Calculated properties

ScSbO4 [Pnc2] by DFT-r2SCAN => lattice thermal conductivity along a at 300 K by the Boltzmann equation in r2SCAN 16.99 W/(m K), lattice thermal conductivity along b at 300 K by the Boltzmann equation in r2SCAN 19.00 W/(m K), lattice thermal conductivity along c at 300 K by the Boltzmann equation in r2SCAN 18.01 W/(m K), free path beyond which half of the heat is carried at 300 K by the Boltzmann equation in r2SCAN 71.0 nm, mean lattice thermal conductivity with one isotope of each element at 300 K by the Boltzmann equation in r2SCAN 18.08 W/(m K), share of the heat-carrying phonons' scattering that is by four-phonon collisions at 300 K by the Boltzmann equation in r2SCAN 2.1 %
FeSe [I-4m2] by r2SCANh (remark: the magnetic order is undecided) => largest atomic moment 3.41 μB, magnetisation 0.00 T, lead of parallel spins over the best other order -143 meV per magnetic atom
BF2NO5S [P1] by DFT-HSE06 => computed least direct gap 3.37 eV
AsLi2Rh3 [P4/nmm] by DFT-r2SCAN => net moment 0.00 μB/atom
Cs3KO [P63/mmc] by DFT-PBEsol => energy of formation -0.67 eV/atom
OsReRu [Cmcm], (001)-oriented surface by DFT-r2SCAN => work function 4.83 eV
AsO3V [R-3] by r2SCAN+rVV10 (remark: the magnetic order is undecided) => largest atomic moment 1.38 μB, magnetisation 0.00 T
Li4O8ScTi3 [P-4m2] by DFT-r2SCAN => contrast of the reflectance between polarisations at 633 nm 34 points, mean ε2 of the transitions between bands from 800 to 2500 nm 4.3, mean absorption of a small sphere in water from 700 to 1350 nm 37.3 μm² per μm³, mean absorption of a small sphere in water from 400 to 700 nm 11.6 μm² per μm³